First-principles data

formula; symmetry; case; theory; remark; result
Ga2AlN3; Cm; ε_biax = -4.5% in the (100) plane; GGA-PBE; -; volume 11 Å³/atom
TaMoN2; P-3m1; -1.6% biaxial strain in the (10-10) plane; BLYP; -; "density of states within about 0.2 eV of the Fermi level 0.422 states/eV per atom; mean Fermi velocity 5.613 10⁵ m/s; energy relative to the unstrained cell 11.26 meV/atom; mean in-plane stress, positive in tension -10.15 GPa"
GeSn; Fm-3m; -; GFN1-xTB (tight binding); -; "shear modulus (Hill average) 23.66 GPa; Young's modulus (Hill average) 65.55 GPa; elastic constant C11 239.8 GPa; elastic constant C12 23.23 GPa; elastic constant C44 1.78 GPa; Poisson's ratio (Hill average) 0.386"
Sn2GeSiO8; P2/m; -; MACE-MPA-0 (machine-learned potential); -; volume 11 Å³/atom
BaSrZr2O6; Amm2; +3% biaxial strain parallel to (010), zero out-of-plane strain; rigid-ion Morse (force field); doubtful; "energy relative to the unstrained cell 31.64 meV/atom; mean in-plane stress, positive in tension 10.70 GPa"
SnSi2; C2/m; -1% uniaxial strain along [001]; GGA-PBEsol; -; "longest distance from Sn to its first shell of neighbours 2.761 Å; mean transverse strain 0.287 %"
Ba3Fe2O6; I4/mmm; -; GGA-PBE; -; magnetic moment 0.8 μB/atom
Ge2SiC; P3m1; -; GFN1-xTB (tight binding); -; volume 18 Å³/atom
WMoTe4; P-6m2; -; r²SCAN+rVV10; -; volume 26 Å³/atom
Ge3Si2C; P3m1; ε_biax = -1% in the (0001) plane; GFN1-xTB (tight binding); -; "density of states within about 0.2 eV of the Fermi level 0.096 states/eV per atom; energy relative to the unstrained cell 2.000 meV/atom; mean in-plane stress, positive in tension -1.620 GPa"
fluorite-type AuGa2; -; -; GGA-PBEsol; -; "elastic constant C44 26.45 GPa; Drude plasma energy (mean over directions) 7.628 eV; resistivity times mean free path, ρλ (mean over directions) 10.27 10⁻¹⁶ Ω m²; Poisson's ratio (Hill average) 0.399; longitudinal speed of sound in a polycrystal 3.365 km/s; transverse speed of sound in a polycrystal 1.381 km/s"
osmium diantimonide (OsSb2); Pnnm; -; HSEsol; -; theoretical smallest direct gap 1.419 eV